Simulation summary

We ran HSE06 on CuAgAu (I4mm) and found that its density of states within about 0.2 eV of the Fermi energy is 0.201 states/eV per atom and its average Fermi velocity is 13.38 10⁵ m/s.
When IrNb (Cmcm) is calculated with r²SCAN, the density of states within about 0.2 eV of the Fermi energy is 0.634 states/eV per atom, the average Fermi velocity is 4.114 10⁵ m/s, the direction-averaged Drude plasma frequency is 4.738 eV and the mean ρ$_{0}$ × λ over crystal directions is 11.35 10⁻¹⁶ Ω m².
We ran vdW-DF2 on AlPdSr$_{2}$ (R3m) and found that its density of states within about 0.2 eV of the Fermi energy is 0.835 states/eV per atom and its average Fermi velocity is 3.931 10⁵ m/s.
When InTa$_{2}$ (I4/mmm) is calculated with r²SCAN, the density of states within about 0.2 eV of the Fermi energy is 0.653 states/eV per atom and the average Fermi velocity is 4.304 10⁵ m/s.
We ran LDA on Co$_{3}$WTi$_{4}$ (P4/mmm) and found that its density of states within about 0.2 eV of the Fermi energy is 0.965 states/eV per atom.
We ran rSCAN on YSrBa$_{2}$ (Cmmm) and found that its density of states within about 0.2 eV of the Fermi energy is 1.252 states/eV per atom and its average Fermi velocity is 2.376 10⁵ m/s.
When AlIn$_{2}$ (I4/mcm) is calculated with HSEsol, the density of states within about 0.2 eV of the Fermi energy is 0.366 states/eV per atom.
We ran HISS on Cu2GeTe3 (Imm2) (-2.25% uniaxial strain along [001]) and found that its density of states within about 0.2 eV of the Fermi energy is 0.035 states/eV per atom.